First-principles data

LuGaSe₂ (R-3m, rhombohedral) | DFT-HSE06 | calculated band-gap energy: 0.88 eV
Cs₂SnI₃Cl (Immm, orthorhombic) | DFT-HSE06 | calculated band-gap energy: 1.37 eV
TlV(SO₄)₂ (P-3, trigonal) | DFT-HSE06 | calculated band-gap energy: 3.28 eV
BaAu3As (I4mm) | DFT-r2SCAN | calculated band-gap energy: 0.00 eV